Simulation summary

| compound | symmetry | system | theory | remark | result | observed |
|---|---|---|---|---|---|---|
| Ir₂Ni₃ | R3̄m | (101̄1)-oriented surface, 4.5 Å thin film | LDA | doubtful: it includes the strain energy of another functional's geometry | surface energy 3.49 J m⁻² | - |
| In2GaAl3As6 | P3m1 | neutral Al vacancy (site 1 of 3), 36-atom cell | GGA-PBEsol | doubtful | net spin magnetic moment per cell 0.333 Bohr magnetons; maximum local spin moment 0.029 Bohr magnetons | - |
| Ru₅Pt | P6̄2m | Cu_Ru (next to 3 Pt and 9 Ru), 1-in-30 replacement | HSE | - | density of states within about 0.4 eV of the Fermi energy 0.691 states/eV per atom | - |
| IrPt₈ | I4/mmm | (1 0 0)-oriented surface, 8.3 Å thin film | HSE | - | density of states within about 0.2 eV of the Fermi energy 1.198 states/eV per atom | - |
| KBiSTe | R3m | - | PET-OMAD-S (machine-learned potential) | - | B_0 30 GPa | - |
| Mg₅PdAg₄ | P4/mmm | (1 1 0)-oriented surface, 9.2 Å thin film | r²SCAN | - | work function φ 4.07 eV | - |
| LiAuC₂ | P6̄m2 | (112̄0)-oriented surface, 16.9 Å thin film | r²SCAN | - | surface energy 0.33 J m⁻² | - |
| Ag₄Cu₃ | I4mm | (1 0 0)-oriented surface, 7.1 Å thin film | HISS | - | calculated bandgap 0.00 eV | - |
| NiCu₄ | I4/mmm | (1 0 1)-oriented surface, 5.0 Å thin film | HISS | - | calculated bandgap 0.00 eV | bulk Cu0.8Ni0.2 (alloy): band gap 0 eV (metallic, no gap) |
| CsFeI2Br | C2/m | - | r²SCAN | - | atomic volume 42.5 Å³/atom | - |
| MgLa₂N₂ | I4/mmm | Mn_Mg, 1-in-5 replacement | LDA | - | density of states within about 0.4 eV of the Fermi energy 0.347 states/eV per atom; spin polarization ratio near the Fermi energy -12.09 %; net spin magnetic moment per cell 3.595 Bohr magnetons; maximum local spin moment 3.736 Bohr magnetons | - |
| Ba3SSe2 | P-3m1 | neutral Se vacancy, 24-atom cell, from the pure elements | HSE | doubtful: it includes the strain energy of another functional's geometry | defect formation energy 5.05 eV | - |
| Ti₄VGe₃ | C2/c | Mo_V, 1-in-4 replacement | HSE | - | ΔE_sub 0.26 eV | - |
| TaTi₂SnSe₈ | P3m1 | neutral V_Se (site 5 of 8), 36-atom supercell | r²SCAN | - | density of states within about 0.4 eV of the Fermi energy 0.319 states/eV per atom | - |
| Sn2Pt2SSe7 | Cm | - | r2SCAN+rVV10 | - | average interlayer distance d 5.786 Å | - |
| Hf₂Co₂Au | P4/mbm | (1 0 0)-oriented surface, 6.9 Å thin film | HSE03 | doubtful: it includes the strain energy of another functional's geometry | surface energy 2.11 J m⁻² | - |
| Pt₂Al₃ | P3̄m1 | Nb_Al (6-fold site), 1-in-18 replacement | AM05 | doubtful: it includes the strain energy of another functional's geometry | ΔE_sub 2.56 eV | - |
| SrPtAs | I41md | K substituting for Sr, 1 in 10 | GGA-PBEsol | - | ΔE_sub 2.12 eV | - |
| AuInSn | F4̄3m | - | GGA-PBEsol | doubtful | density of states within about 0.4 eV of the Fermi energy 0.328 states/eV per atom | - |
| Ti2Sn3S4Se6 | Cm | - | rev-vdW-DF2 | - | calculated bandgap 0.22 eV | - |
| Y₆C₃Br₄Cl₂ | P1̄ | - | HSE06+D3 | - | average distance from Cl to its 3 nearest neighbors 2.741 Å | - |
| Ta₃Ru₂Al | P4/mmm | (1 1 0)-oriented surface, 6.3 Å thin film | LDA | - | work function φ 4.72 eV | - |
| MnCr₂GeSe₆ | R3 | neutral V_Se (site 2 of 2), 30 atoms per supercell, pure elements as reference | r2SCAN+rVV10 | doubtful: it includes the strain energy of another functional's geometry | defect formation energy 1.79 eV | - |
| TiAu₄ | C2/m | Bi_Ti, 1-in-6 replacement | GGA-PBEsol | - | density of states within about 0.4 eV of the Fermi energy 0.558 states/eV per atom | - |